Simulation summary

V_O–2H complex near the interface of a-HfO$_{2}$ on a-Al$_{2}$O$_{3}$ (at a depth of 0.1 Å in amorphous Al$_{2}$O$_{3}$ from interface 1) was studied in r2SCAN (remark: one site in one model; not checked against measurements), where its total detachment energy of 2 H to free atoms at unchanged charge state 0 equals 6.15 eV and its −ΔE for the capture of 2 free H atoms, E$_{F}$ at the CBM of a-HfO$_{2}$ equals 5.77 eV.
Within HISS, an O vacancy with added 2 H near the interface of SiO2 on the polar faces of 4H-SiC (2.6 Å from interface 1 on the amorphous SiO$_{2}$ side, Si-face (0001) 4H-SiC/SiO$_{2}$ interface) (remark: one site in one model; not checked against measurements) is found to have a total detachment energy of 2 H to free atoms at unchanged charge state 0 of 5.09 eV, a binding energy (positive if bound) relative to 2 free H atoms (Fermi level at mid-gap of 4H-SiC) of 5.09 eV and a binding energy (positive if bound) relative to 2 free H atoms (Fermi level at the CBM of 4H-SiC) of 5.09 eV.
an O vacancy with added 2 H near the interface of SiO2 on the polar faces of GaN (2.5 Å into the amorphous SiO2 from interface 1, the Ga face, (0001), of GaN against SiO2) was studied in r2SCAN (remark: one site in one model; not checked against measurements), where its total detachment energy of 2 H to free atoms at unchanged charge state 0 equals 5.27 eV and its binding energy relative to 2 free H atoms (positive if bound), Fermi level at the CBM of GaN equals 5.27 eV.
a Ga-site vacancy with 2 H atoms added, near the interface of Al$_{2}$SiO$_{5}$ on (0001) GaN (distance from interface 1 3.5 Å, within GaN, (0001) Ga-face in contact with Al$_{2}$SiO$_{5}$) was studied in HSE06 (remark: one site in one model; the defect moves or rebonds away from this site; includes a wider rearrangement of the stack; an unsure charge correction; not checked against measurements), where its total detachment energy of 2 H to free atoms at unchanged charge state +4 equals 7.40 eV, its total detachment energy of 2 H to free atoms at unchanged charge state +3 equals 7.40 eV, its total detachment energy of 2 H to free atoms at unchanged charge state +2 equals 7.27 eV and its binding energy vs. 2 free H atoms (bound if > 0), Fermi energy at the valence-band maximum of GaN equals 7.58 eV.
an O vacancy with added 2 H near the interface of La-doped HfO2/SiO2 on Si(001) (d = 0.2 Å into a-HfO$_{2}$ from the first SiO$_{2}$/HfO$_{2}$ interface (interface 2)) was studied in r2SCAN (remark: one site in one model; not checked against measurements), where its total detachment energy of 2 H to free atoms at unchanged charge state +1 equals 4.51 eV and its total detachment energy of 2 H to free atoms at unchanged charge state 0 equals 5.55 eV.
Within HISS, a V_S–2H complex near the a-Al$_{2}$O$_{3}$/monolayer MoS$_{2}$ interface (1.5 Å inside the MoS$_{2}$ monolayer, measured from interface 1) (remark: one site in one model; not checked against measurements) is found to have a total detachment energy of 2 H to free atoms at unchanged charge state +1 of 7.60 eV, a total detachment energy of 2 H to free atoms at unchanged charge state 0 of 6.63 eV, a binding energy (positive if bound) relative to 2 free H atoms (Fermi level at the VBM of monolayer MoS2) of 8.17 eV, a binding energy (positive if bound) relative to 2 free H atoms (Fermi level at mid-gap of monolayer MoS2) of 6.63 eV and a binding energy (positive if bound) relative to 2 free H atoms (Fermi level at the CBM of monolayer MoS2) of 5.45 eV.
a V_S–2H complex near the a-HfO$_{2}$/monolayer WS$_{2}$ interface (1.5 Å inside the WS$_{2}$ monolayer, measured from interface 1) was studied in HISS (remark: one site in one model; the passivant doesn't stay bonded at the defect; its depth differs with its charge; not checked against measurements), where its binding energy (positive if bound) relative to 2 free H atoms (Fermi level at the VBM of monolayer WS2) equals 8.69 eV and its binding energy (positive if bound) relative to 2 free H atoms (Fermi level at mid-gap of monolayer WS2) equals 6.54 eV.
Within r2SCAN, a missing oxygen atom with 2 added hydrogen atoms near the interface of o-Hf$_{0.5}$Zr$_{0.5}$O$_{2}$(100) on a-SiO$_{2}$ (3.0 Å deep in the o-phase Hf$_{0.5}$Zr$_{0.5}$O$_{2}$, relative to interface 1) (remark: one site in one model; a nearby site is lower; a lower state of another sort isn't counted; the passivant doesn't stay bonded at the defect; its depth differs with its charge; not checked against measurements) is found to have a binding energy (positive if bound) relative to 2 free H atoms (Fermi level at the VBM of orthorhombic Hf0.5Zr0.5O2) of 8.57 eV.